First-principles data

With HSE, we obtain for a chlorine substitutional on oxygen (Cl_O) in alpha-gallium(III) oxide (charge state +1) a radial distance R of the 2 nearest Ga atoms from Cl of 2.22 Å, a stretching force constant between chlorine and each of its 2 nearest gallium atoms of 7.7 eV/Å², a Cl–Ga distance (3rd to 4th nearest Ga atoms) of 2.37 Å and a Cl–Ga stretching force constant for the 3rd to 4th nearest Ga atoms of 3.8 eV/Å².